- α-cristobalite SiO₂(101) surface with 4.9 single silanol groups per nm², band of the bend of CH bonded to two C and Ir (the highest in wavenumber of 5 such; 3 modes per cell) at the reacting site after the step O-H* + Ir(MeCp)(chd) → O-Ir(chd)* + MeCpH (chd = 1,3-cyclohexadiene), computational cell 1.6 nm² in area: rev-vdW-DF2 (remark: such values missed their lab check in r2SCAN+rVV10; the product may have lower forms) harmonic vibrational frequency (intensity-weighted average) 1084 cm^-1
- wurtzite AlN (space group P63mc), Ca on Al's site next to Y on Al's site, charge +1, spin 1, about Cs symmetry, nucleus: N with 3 Al at 1.90 to 1.95 Å and 1 Ca at 2.21 Å, with the most spin, mean of 2 alike: DFT-HSE06 isotropic part of the nitrogen-14 hyperfine tensor 12.0 MHz, axial part b of the ¹⁴N hyperfine interaction (A∥ = a_iso + 2b) 17.9 MHz, quadrupolar coupling constant CQ for nitrogen-14 5.13 MHz, EFG asymmetry parameter η 0.03, integrated spin magnetization in the atom's Voronoi volume 0.754 electrons, Ns↑ − Ns↓ in the atom's PAW sphere 0.018 electrons
- bixbyite yttrium oxide, F_O–Hᵢ complex, charge -1, spin 1/2, about C1 symmetry, nucleus: Y with 6 O at 2.25 to 2.37 Å, 3.74 Å from the atom with the most spin: DFT-HSE06 (remark: hardly checked against measurements for such a metal; the orbital term is left out, and may be large; the isotropic part lacks core polarization) ⁸⁹Y principal hyperfine coupling constant (smallest in magnitude) -18.3 MHz, ⁸⁹Y principal hyperfine coupling constant (intermediate in magnitude) -19.3 MHz, ⁸⁹Y HFC principal value (largest in magnitude) -27.0 MHz
- amorphous In-Ga-Zn oxide (In:Ga:Zn = 5:1:6), Zn atom (neighbours O at 1.94, 1.99 and 2.02 Å; H at 1.58 Å; nearest metal In at 2.95 Å; 1.58 Å from the defect) at an O vacancy holding one H (charge 0; as H on metal; the missing O was bonded to 2 In and 2 Zn; nearest metals In at 1.7 Å, In at 2.1 Å, Zn at 2.5 Å, Zn at 2.7 Å and Zn at 2.9 Å): LAK on r2SCAN geometries (remark: a learned potential made the glass; it may ionize in a larger cell; this form is never the stable one in HSE06) Ns↑ − Ns↓ in the atom's PAW sphere 0.016 electrons, p spin population ρp inside the atom's PAW sphere 0.016 electrons, local d spin magnetization in the PAW sphere 0.002 electrons
- Ti₂CN (space group I4₁/amd, #141), Mgᵢ, chemically ordered alloy: PBEsol on r2SCAN geometries (remark: not checked against measurements) heat of solution of Mg from bulk magnesium 8.96 eV
- amorphous In-Ga oxide (In:Ga = 1:2), Ga atom (bonded to 5 O; 3.88 Å from the defect) at an O vacancy (charge +2; the missing O was bonded to 1 In and 2 Ga; nearest metals Ga at 1.7 Å, Ga at 2.0 Å, In at 2.5 Å, Ga at 3.0 Å and Ga at 3.0 Å): LAK on r2SCAN geometries (remark: such values missed their lab check; a learned potential made the glass) ⁷¹Ga QCC (C_Q) -10.4 MHz
- monoclinic zirconia, Cl_O–Hᵢ complex, charge +1, spin 1/2, on the O site with 3 Zr at a mean 2.09 Å, about C1 symmetry, nucleus: O with 4 Zr at 2.14 to 2.27 Å, 2.2 Å from the atom with the most spin: DD-PBE0 on HSE06 geometries (remark: this charge is never the stable one) isotropic ¹⁷O HFCC 2.14 MHz, axial component of the ¹⁷O hyperfine tensor, (A∥ − A_iso)/2 -2.77 MHz, electric quadrupole interaction constant eQV_zz/h of O-17 -0.76 MHz, integrated spin magnetization in the atom's Voronoi volume 0.031 electrons
- polar orthorhombic (Pca21) HfO2 with Ce on 12.5% of the cation sites, (001) film at 0% biaxial strain, one quasi-random Hf28Ce4O64 cell: r2SCAN+rVV10 mean O charge state from Bader partitioning, positive for electron loss -1.34 e
- Hf + Hg system (two neutral atoms in free space), lowest electronic state found, unrestricted calculation: scalar-relativistic r2SCAN ⟨S**2⟩ at r = 0.45 Å 2.03, ⟨S**2⟩ at r = 0.5 Å 2.00, ⟨S**2⟩ at r = 0.6 Å 2.01, ⟨S**2⟩ at r = 0.7 Å 2.01, ⟨S**2⟩ at r = 0.8 Å 2.01, ⟨S**2⟩ at r = 0.9 Å 6.01
- gas-phase ligand exchange PtH2(CH3)Cp + AlH3 → PtH3Cp + AlH2(CH3): PW6B95-D3(BJ)//ωB97X-D3(BJ) (remark: not checked against measurements; one step's saddle wasn't found in DFT) enthalpy of the singlet transition state for step 1 of 2 relative to the separated reactants at 298 K 21.5 kJ mol⁻¹
- amorphous Ga-Zn oxide (Ga:Zn = 5:1), O atom (of a hydroxyl; neighbours Ga at 1.92 Å (which has 4 O), Ga at 1.95 Å (5 O); H at 0.993 Å; 0.99 Å from the defect) at interstitial H (charge +1; as a hydroxyl; nearest metals Ga at 2.3 Å, Ga at 2.4 Å, Ga at 2.7 Å, Ga at 2.9 Å and Ga at 3.0 Å), 1 eV broadening, energy scale calibrated to ZnO's measured peak: r2SCAN with half a core hole (remark: not checked against measurements; a learned potential made the glass) σ_peak (O K-edge absorption, 1st of 3 peaks) 0.72 Mb, oxygen K-edge photoabsorption cross section at peak 2 of 3 1.48 Mb, O K-edge XANES peak cross-section (peak 3 of 3) 1.23 Mb
- bare W₂N(001) crystallizing in the tetragonal β-Mo₂N type, ordered monolayer of the thiol C8H18S (R-SH → RS* + ½ H2, R = octyl): r2SCAN+rVV10 on rev-vdW-DF2 geometries (remark: not checked against measurements; the uncoated surface has a lower, rebuilt form; a small difference, which magnifies errors) reaction energy per additional molecule as coverage goes from 3.64 to 5.46 nm⁻² (negative if favourable) -3.1 eV
- single Pd adatom on bare Ti-terminated TiN(111): transition-state theory on RPBE with rev-vdW-DF2's prefactor (remark: the same calculation in r2SCAN+rVV10 missed its lab check on barriers; the program warned about an electronic state; the slab's magnetism may be an artefact) surface-diffusion hop rate per path, lowest-barrier direction, 25 °C 1.7e+10 s⁻¹, surface-diffusion hop rate per path, lowest-barrier direction, 100 °C 4.1e+10 s⁻¹
- monoclinic HfO2(001) between Ti3AlC(001) electrodes, Ti atom (bonded to 2 C at 2.12 to 2.17 Å, 1 O at 2.13 Å and 2 Al at 2.78 to 2.92 Å; bonded to the added C; in the electrode's outer plane) at interstitial C (0.5 Å outside the electrode's outer plane) in a stack: PBEsol ΔSCF on r2SCAN geometries (remark: atoms' shifts narrowly missed their lab check; one small model of the interface; the stack's own moments are left out) Ti 2p CLS vs. the same atom with the defect absent 0.02 eV, ΔEB^initial(Ti 2p) vs. the same atom without the defect -0.10 eV, ΔEB^final(Ti 2p), screening term only, vs. the same atom without the defect 0.12 eV
- niobium (space group Im3̄m, #229), Y on Nb's site at the 1/2⟨111⟩ screw dislocation, b = 1/2⟨111⟩, line direction ⟨111⟩, defect spacing of 8.5 Å along the line: DFT-PBEsol nearest-neighbor distance of Y at the dislocation core 2.87 Å, net charge of Y at the dislocation core from Löwdin population analysis -0.29 e, separation between the most favourable binding site and the centre of the dislocation core 1.3 Å, percentage excess in Voronoi volume at its preferred site in the pristine core 2.8 %
- vanadium nitride (space group P6̄m2, #187), added Mo atom, kick-out configuration on an V site: DFT-r2SCAN partial charge on molybdenum from Bader analysis 1.46 e, local magnetic moment on Mo 0 Bohr magnetons, trace of the relaxation volume tensor 22.4 Å3, shortest molybdenum-nitrogen distance 2.06 Å, shortest molybdenum-vanadium distance 2.66 Å
- ordered In₀.₂₅Al₀.₇₅As (space group P4̄3m, #215), Ir_Al, ordered structure, atoms exchanged with the bulk elements: r2SCAN with HSE06 band edges (remark: not checked against measurements) defect formation enthalpy with the Fermi energy at midgap 2.91 eV, stable charge state q at midgap EF 0.00 e
- gallium nitride, B_Ga–Zn_Ga complex, charge 0, spin 1/2, about C1 symmetry, nucleus: Zn with 4 N at 2.01 to 2.14 Å, part of the defect, 3.83 Å from the atom with the most spin: DD-PBE0 on HSE06 geometries (remark: the isotropic part lacks core polarization) ⁶⁷Zn Fermi contact parameter a -0.49 MHz, ⁶⁷Zn anisotropic hyperfine constant b (A∥ = a + 2b) 0.08 MHz
- supported Au_6 cluster on bare RuO₂(110), without surface reaction: r2SCAN+rVV10 (remark: this method missed its lab check; the slab's magnetism may be an artefact) heaped or upright minus flat-lying energy difference 0.01 eV
- α-alumina (space group R3̄c, #167), C_Al–Ca_Al complex, charge -3, spin 1/2, about C1 symmetry, nucleus: O with 1 C at 1.46 Å and 3 Al at 1.88 to 2.07 Å, 1.46 Å from the atom with the most spin: DFT-HSE06 isotropic ¹⁷O HFCC -16.8 MHz, axial component of the ¹⁷O hyperfine tensor, (A∥ − A_iso)/2 -9.18 MHz, electric quadrupole interaction constant eQV_zz/h of O-17 -6.26 MHz, EFG asymmetry parameter η 0.55, integrated spin magnetization in the atom's Voronoi volume 0.052 electrons, Ns↑ − Ns↓ in the atom's PAW sphere 0.002 electrons
- ordered Hf₀.₅Zr₀.₅O₂ (space group Pc, #7), Ti_Hf, spin magnetic moments of 1 and 2 μB in charge states -1 and -2, respectively: HISS configuration-coordinate difference ΔQ between the q = -1 and q = -2 equilibrium geometries 1.48 amu^½ Å, peak atomic displacement for the -1/-2 charge-state pair 0.15 Å
- gas-phase dissociative ionization e⁻ + ZrH(iPr)3 → Zr(iPr)3 + H⁺ + 2 e⁻: ωB97M-V//ωB97X-D3(BJ) (remark: not checked against measurements) thermochemical threshold Eth(0 K) 16.76 eV
- cadmium telluride (space group F4̄3m, #216), Al on Cd's site at the Cd core of the 30° Shockley partial, Burgers vector 1/6⟨112⟩, line along ⟨110⟩, glide plane (111), core structure: glide set, unreconstructed, one defect per 18.5 Å of line: DFT-r2SCAN (remark: not checked against measurements; includes the potential of a charged line, which depends on the cell) Fermi level above the bulk VBM at which the defect at the core changes between charge states +1 and -1 0.71 eV
- H interstitial close to the Ge(001)/HfO₂ interface, depth 3.9 Å in Ge at interface 1 (top (001) Ge face against HfO₂), bonded to 1 Ge in charge state +1 and to 1 Ge in charge state -1: DFT-HSE06 (remark: one site in one model; one charge is only metastable; includes a wider rearrangement of the stack; not converged with the cell's size; its depth differs with its charge; this method missed its lab check; includes rebonding) vertical trap level ET − EV(Ge) for charge 0 → +1 0.32 eV, structural relaxation energy after vertical charging, q = 0 to q = +1 2.62 eV, configuration-coordinate difference ΔQ between the +1 and 0 charge states 34.2 amu^½ Å